zinc-blende Si0.5Ge0.5, defect pair of an oxygen interstitial and a fluorine interstitial, an ordered alloy, charge +1, Cs symmetry, atom: the defect's O, with 1 Si and 1 Ge as neighbours by DFT (r2SCAN) => valence angle ∠(Si–O–Ge) 123 degrees